Within rSCAN, Br6Cd2CsRb (Fm-3m, #225) (remark: doubtful: it includes the strain energy of another functional's geometry) is found to have an energy of mixing from CsCdBr3 and RbCdBr3 in the Pm-3m structure of 0.289 meV/atom.